Simulation summary

Na3RhF7 (Cm) was studied in r2SCAN shifted to the HSE06 gap, where its calculated absorption edge offset above Eg equals 0.10 eV, its direct absorption edge (α = 10 μm⁻¹) equals 2.23 eV, its α_direct at λ = 589 nm equals 0.18 per μm and its ideal solar cell efficiency for a 0.5 μm thick absorber with direct absorption only equals 10.7 %.
FeNiZn (I4mm, #107) was studied in r²SCAN, where its elastic constant C11 equals 287 GPa, its elastic constant C12 equals 56.7 GPa, its elastic constant C13 equals 130 GPa, its elastic constant C33 equals 209 GPa, its elastic constant C44 equals 110 GPa and its elastic constant C66 equals 39.7 GPa.
CaGe6Ir4 (I-42m, #121) was studied in r²SCAN, where its average volume of calcium atoms by Bader partitioning equals 12.9 Å³, its average volume of iridium atoms by Bader partitioning equals 20.7 Å³ and its average volume of germanium atoms by Bader partitioning equals 16.6 Å³.
Within r²SCAN, Ti2Ni5Cu (I4/mmm) is found to have a nearest-neighbour bond length d(Ni–Cu) of 2.53 angstrom, a Ni–Ni nearest-neighbor distance of 2.53 angstrom and a nearest-neighbour bond length d(Ti–Ni) of 2.53 angstrom.
Mo3RhN (Pm-3m) was studied in r²SCAN, where its nearest-neighbour bond length d(Mo–N) equals 2.03 angstrom and its nearest-neighbour bond length d(Mo–Rh) equals 2.87 angstrom.
Al2O3 (Pm, #6) was studied in r²SCAN, where its average partial charge on aluminum by Bader partitioning equals 2.58 e and its average partial charge on oxygen by Bader partitioning equals -1.72 e.
Within r²SCAN, BaGeIrZn2 (P4/mmm, #123) is found to have a calculated energy gap including spin-orbit interaction of 0.00 eV.
HI2Pr (R3m, #160) was studied in r2SCAN+rVV10 (remark: 4f levels left out), where its energy above the hull (EAH) equals 0.0 meV per atom, its density equals 5.66 g/cm3 and its formation energy with SOC equals -1.427 eV atom⁻¹.